DFT results

We ran r²SCAN+rVV10 on I/Ru(10-10) with 1.1 I atoms nm⁻² adsorbed on the originally clean surface (surface area of 0.92 nm² per cell) (remark: from a provisional projection; r2SCAN+rVV10's magnetism here may be an artefact) and found that its initial mean ICOHP of intact Ru–Ru backbonds, surface Ru later bonded to 1 added I is -1.64 eV and its mean ICOHP of the intact Ru–Ru back bonds after modification, for surface Ru bonded to 1 added I is -1.57 eV.